compound, space group, method, result
TaRh₂ intermetallic, "Pnma, no. 62", DFT (r2SCAN), calculated fundamental gap including spin–orbit effects 0.00 eV
KVBrCl₄, "C2/m, no. 12", r2SCAN+U+rVV10, formation energy per atom -1.44 eV atom⁻¹